Calculated properties

r²SCAN gives monoclinic TlZnAsO4 (No. 4) a low-frequency dielectric constant of 12.8.